First-principles data

At the HSE level, chlorine replacing tellurium in FrKAg2Te2 [P-3m1] (1/8 substitution) shows a theoretical width of the largest electronic gap close to E_F of 0.630 eV and a theoretical energy gap between occupied and unoccupied states of 0.000 eV. According to GGA-PBEsol, IrRh6Zn [P4/mmm] has an electronic density of states near the Fermi level (within about 0.4 eV) of 1.046 states/eV per atom. At the r²SCAN level, Ca3MgIn [Cmcm] shows a mean atomic volume of 32.0 Å³ per atom. According to GGA-PBEsol, the (100) Pd8SbSe2 surface [C2/m] (13.9 Å thick) has a surface energy σ of 0.73 J/m². At the HISS level, V3Sn [P4/mmm] shows an electronic density of states near the Fermi level (within about 0.4 eV) of 0.615 states/eV per atom. At the HSE level, yttrium replacing lanthanum (next to 4 Ag, 6 La and 4 Zn) in La4AgZn3 [P4/mmm] (1/16 substitution) shows an energy of substitution of -0.03 eV. At the HSE level, a neutral copper monovacancy in PtPd6Cu [P4/mmm] (32-atom simulation cell, with respect to the elemental phases) (remark: doubtful: it includes the strain energy of another functional's geometry) shows an E_f of 1.66 eV. At the r²SCAN level, the (11-20) ordered K0.5Na0.5HgBr3 surface [R-3] (3.6 Å thick) shows a valence band maximum below the vacuum level of 6.72 eV. According to OFR2, silver replacing nickel in VNiP [P-62m] (1/9 substitution) (remark: doubtful: the average over energy may be far from the value at the Fermi level itself, and can even change the other way) has an electronic density of states near the Fermi level (within about 0.4 eV) of 0.907 states/eV per atom. According to HSE, a neutral scandium monovacancy (6-fold site) in YSc4CuS8 [R3m] (28-atom simulation cell, with respect to the elemental phases) (remark: doubtful: it includes the strain energy of another functional's geometry) has an E_f of 9.51 eV. At the r²SCAN+SOC level, the (001) LaRhBN surface [P4/nmm] (14.9 Å thick) shows an electronic density of states near the Fermi level (within about 0.2 eV) of 0.223 states/eV per atom. At the HSE level, the (100) surface of ThOsSi3 [I4mm] (10.5 Å film) shows a theoretical electronic band gap of 0.00 eV.